Computed values

- tetragonal AgAl<sub>3</sub>P<sub>2</sub>Te<sub>2</sub> (#115): a thermal average over PBEsol's bands (fitted to HSE06's, with spin-orbit coupling) conductivity effective mass of holes from the HSE06 band structure 0.659 m_0
- rhombohedral In<sub>3</sub>AlO<sub>6</sub> (#148): a thermal average over PBEsol's bands (fitted to HSE06's) conductivity effective mass of holes from the HSE06 band structure 3.905 m_0